Calculated properties

r²SCAN gives Hg4SeS3 in P-43m an E_f of -0.22 eV/atom.